Zr₂PdGe₂ (P4/mbm), neutral Ge on the Pd site (GePd), 30-atom supercell by r2SCAN -> average outward breathing displacement of the defect's nearest neighbours 0.107 Å, largest displacement magnitude among host-lattice atoms 0.110 Å
TaNi₃ (Pm-3n), neutral Ta on the Ni site (TaNi), 32-atom supercell by r2SCAN -> average outward breathing displacement of the defect's nearest neighbours 0.007 Å, largest displacement magnitude among host-lattice atoms 0.164 Å
Mg3Y2 (P4/mmm), neutral Mg vacancy (site 3 of 4), 40-atom cell by r2SCAN (remark: doubtful: the result may have an error that comes from the set-up or the analysis) -> average outward breathing displacement of the defect's nearest neighbours -0.047 Å
Sc₂HfRu₃ (P4/mmm), neutral Sc on the Hf site (ScHf), 24-atom supercell by r2SCAN -> average outward breathing displacement of the defect's nearest neighbours 0.013 Å, largest displacement magnitude among host-lattice atoms 0.017 Å
MgPd9Cu2 (P4/mmm), neutral Cu vacancy, 48-atom cell by r2SCAN -> average outward breathing displacement of the defect's nearest neighbours -0.017 Å, largest displacement magnitude among host-lattice atoms 0.023 Å
Ti₄MnSe₈ (I-4m2), neutral Se-site vacancy (VSe) (4-fold site), 26-atom supercell by PBEsol -> average outward breathing displacement of the defect's nearest neighbours 0.766 Å, largest displacement magnitude among host-lattice atoms 2.019 Å
Ge₅Si₂C (Cm), neutral C-site vacancy (VC), 32-atom supercell by r2SCAN -> average outward breathing displacement of the defect's nearest neighbours -0.214 Å, largest displacement magnitude among host-lattice atoms 1.600 Å
RbNa₂Cu₃P₂ (R-3m), neutral Na-site vacancy (VNa), 32-atom supercell by r2SCAN -> average outward breathing displacement of the defect's nearest neighbours -0.036 Å, largest displacement magnitude among host-lattice atoms 0.220 Å